r²SCAN+rVV10 run on monoclinic La4N2TeSe2 in No. 12 finished: heat of formation = -2.0 eV atom⁻¹
r2SCAN run on monoclinic Ca(BF4)2 in No. 12 finished: heat of formation = -3.4 eV atom⁻¹
r2SCAN run on Eu3Pt7B2 in R-3m finished: heat of formation = -0.9 eV atom⁻¹
r²SCAN+U run on Ca2LaFe2GaO8 in Pm finished: heat of formation = -2.7 eV atom⁻¹
r2SCAN run on hexagonal La2Pd6Sb3 in No. 189 finished: heat of formation = -0.8 eV atom⁻¹
r²SCAN+rVV10 run on monoclinic Tl2DyHoSe4 in No. 10 finished: heat of formation = -1.6 eV atom⁻¹
r²SCAN+rVV10 run on triclinic C18H16CdN14O2 in No. 2 finished: heat of formation = 0.0 eV atom⁻¹
r²SCAN+rVV10 run on monoclinic Cs2H2Po in No. 15 finished: heat of formation = -0.7 eV atom⁻¹